Computed values

Al$_{9}$W$_{2}$Ti (Fmmm); r2SCAN+SOC; density of states within about 0.4 eV of the Fermi energy 0.342 states/eV per atom